Simulation summary

Compound & Symmetry & Functional & Result \\
\hline
K$_6$F$_7$ & P$\bar{1}$ & r2SCAN+rVV10 & average volume per atom 19 Å³ per atom \\
CuMn$_2$F$_6$ & Pbcn & r2SCAN+U & crystallographic density D$_x$ 4.34 g/cm^3; E$_{compound}$ − E$_{competing}$ phases 21 meV/atom \\